Q: What does r²SCAN give for Na3LiP2O7 in C2221?
A: The electron effective mass m* is 0.52 m₀.

Task: estimate the r2SCAN+rVV10 result for ScTe₃ (scandium telluride) in P2₁/m.
Answer: mean Bader atomic volume of scandium 11.7 Å³ and mean Bader atomic volume of tellurium 36.0 Å³

Q: What does r²SCAN give for Zr₂NiPdCu₂Al₂ in P4̄m2?
A: The shear modulus G is 42.5 GPa, the Young's modulus of elasticity is 117 GPa, the Poisson ratio (ν) is 0.37, the ρ is 7.25 g/cm³, the bulk modulus B is 152 GPa and the AU is 0.26.

Q: What does r²SCAN give for NaLa₂AlS₅ (sodium lanthanum aluminum sulfide) in Cmc2₁?
A: The electric field gradient Vzz at Na is -0.142 ×10²¹ V/m², the Na-site field-gradient asymmetry parameter is 0.20, the absolute value of eQV_zz/h at the sodium nucleus is 0.357 MHz, the highest Na NQR frequency is 0.180 MHz, the electric field gradient Vzz at Al is 0.42 ×10²¹ V/m² and the Al-site field-gradient asymmetry parameter is 0.09.

Task: estimate the r²SCAN result for Rb₄MoF₁₀ (rubidium molybdenum fluoride) in Cm.
Answer: E_form -2.85 eV atom⁻¹

Q: What does r2SCAN+U give for Ca₂MnAlO₆ (calcium manganese aluminum oxide) in P2₁/c (remark: metallic, and in good metals electrons carry most of the heat)?
A: The ratio of bulk to shear moduli (K/G) is 1.87, the longitudinal speed of sound is 8.78 km s⁻¹, the transverse elastic wave velocity vt is 4.90 km s⁻¹, the average sound velocity is 5.46 km s⁻¹, the Debye temperature is 747 K and the κ_min is 2.2 W/m·K.

Q: What does r²SCAN give for the Sc-Cu-Ga compound ScCu₂Ga in P6₃/mmc?
A: The plasma energy ħω_p is 4.60 eV, the rms electron group velocity at EF is 4.71 ×10⁵ m/s, the ρ·λ is 12.2 ×10⁻¹⁶ Ω m², the smallest principal plasma frequency is 3.56 eV, the largest principal plasma frequency is 5.04 eV and the resistivity scaling figure of merit ρλ for the best axis is 10.8 ×10⁻¹⁶ Ω m².

Task: estimate the r²SCAN result for Gd₂SiO₄Te in Pbcm.
Answer: Neel temperature 5.3 K, magnetic ordering temperature in the mean-field approximation 8.7 K and Curie-Weiss temperature θCW -9.5 K

Q: What does r²SCAN give for InHfIrO6 in P42nm?
A: The DOS effective mass md* of the conduction band is 12 m₀, the conduction band effective density of states Nc at 300 K is 1.1e+21 per cm³, the gap to the next-higher conduction band in the same spin channel is 0.00 eV, the effective hole mass is 3.9 m₀, the hole density-of-states effective mass is 9.2 m₀ and the effective density of states for holes at T = 300 K is 7e+20 per cm³.

Q: What does r2SCAN+SOC give for K₂Hg₃Te₂ (potassium mercury telluride) in C2/m?
A: The magnitude of the valence-band spin splitting is 0.00 meV, the spin-splitting parameter α of the valence band is 0.00 eV Å, the conduction-band spin splitting is 0.00 meV and the k-linear conduction-band spin-splitting coefficient is 0.00 eV Å.

Task: estimate the r2SCAN+U result for Rb₃CeAc₂O₆ (rubidium cerium actinium oxide) in C2/m.
Answer: electron mass 2° off the [101] direction 0.54 m₀, effective mass of electrons along the crystallographic b axis 0.57 m₀ and electron mass 5° off the [101̄] direction 0.59 m₀

Q: What does r²SCAN give for Sr₂Ge₃Si in Fmmm (remark: elastically unstable)?
A: The ρ is 4.61 g/cm³.